| formula | space group | functional | remark | largest atomic moment [μB] | magnetisation [T] | size of the spin polarisation at Fermi level [%] | lead of parallel spins over the best other order [meV per magnetic atom] |
|---|---|---|---|---|---|---|---|
| Hf$_2$Mn$_3$Si | P6$_3$/mmc, No. 194 | DFT (r2SCAN) | the magnetic order is undecided | 2.68 | 0.19 | 2 | -58 |